Calculated properties

InGaSe2 (space group P21/m)
functional: HLE16
directionally averaged hole effective mass (harmonic mean): 0.876 m_e

GaVO4 (space group I41/a)
functional: r2SCAN meta-GGA
remark: doubtful: two programs disagree under PBEsol
directionally averaged hole effective mass (harmonic mean): 2.886 m_e

SrCrF6 (space group P312)
functional: PBEsol+U
directionally averaged hole effective mass (harmonic mean): 5.408 m_e
GH: 12.60 GPa
E_VRH: 33.89 GPa
C11: 42.72 GPa
C12: 26.25 GPa
C13: 33.28 GPa

SrMgS2 (space group P4/mmm)
functional: r2SCAN meta-GGA
directionally averaged hole effective mass (harmonic mean): 0.497 m_e

Fr2AsOCl3F2 (space group Cm)
functional: r2SCAN meta-GGA
remark: doubtful
directionally averaged hole effective mass (harmonic mean): 5.763 m_e

FrCs3At4 (space group Im-3m)
functional: DFT (PBEsol)
directionally averaged hole effective mass (harmonic mean): 0.731 m_e
GH: 7.20 GPa
E_VRH: 17.97 GPa
highest Γ-point phonon frequency of the simulation cell: 56.33 cm⁻¹
mixing energy relative to FrAt and CsAt in the Pm-3m structure: 0.707 meV per atom
ν_VRH: 0.247

Ca2CdZnSe2S2 (space group C2)
functional: DFT (PBEsol)
remark: doubtful
directionally averaged hole effective mass (harmonic mean): 3.188 m_e

YScBi2O8 (space group P2)
functional: r2SCAN meta-GGA
remark: doubtful
directionally averaged hole effective mass (harmonic mean): 2.498 m_e

Ca2Zr3O8 (space group C2/m)
functional: HSE06 hybrid DFT
remark: doubtful
directionally averaged hole effective mass (harmonic mean): 1.938 m_e

SnHfSi2O8 (space group Cmmm)
functional: r2SCAN meta-GGA
directionally averaged hole effective mass (harmonic mean): 1.561 m_e

Na2LiN9 (space group C2/m)
functional: vdW-DF2
directionally averaged hole effective mass (harmonic mean): 2.238 m_e
highest Γ-point phonon frequency of the simulation cell: 2145 cm⁻¹
mixing energy relative to NaN3 and LiN3 in the R-3m structure: 7.002 meV per atom

Al2Ga2PAs2Sb (space group P1)
functional: r2SCAN meta-GGA
directionally averaged hole effective mass (harmonic mean): 0.210 m_e
highest Γ-point phonon frequency of the simulation cell: 400.3 cm⁻¹
mixing energy relative to Ga4PAs2Sb and Al4PAs2Sb in the I-4 structure: 3.706 meV per atom